First-principles data

Within ωB97X-D3(BJ), the prereaction complex for the ligand exchange ScH$_{2}$Cl(g) + BH$_{3}$(g) → ScH$_{3}$(g) + BH$_{2}$Cl(g) (multiplicity: singlet) is found to have a B–Cl distance (bond formed in the reaction) of 4.13 Å and a boron-chlorine bond order from Mayer analysis for the bond that the reaction forms of 0.00.